## TaNb3As2P2 (Cm), -0.8% uniaxial strain along [100]
PET-OMat-S (machine-learned potential) results
energy relative to the unstrained structure: 0.651 meV/atom
uniaxial tensile stress (negative in compression): -1.540 GPa

## CaRh2O4 (Fd-3m), +3% uniaxial strain along [111]
SevenNet-l3i5 (machine-learned potential) results
energy relative to the unstrained structure: 4.454 meV/atom
uniaxial tensile stress (negative in compression): 3.727 GPa